An In atom (bonded to 5 O; 3.31 Å from the defect) at an O vacancy (charge 0; the missing O was bonded to 1 In, 1 Ga and 2 Zn; nearest metals Ga at 1.7 Å, Zn at 1.8 Å, Zn at 2.3 Å, In at 2.4 Å and Zn at 3.2 Å) in amorphous InGaZnO4 was studied in LAK on r2SCAN geometries (remark: such values missed their lab check, which had only other elements; a learned potential made the glass), where its quadrupole coupling C_Q of ¹¹⁵In equals 279 MHz.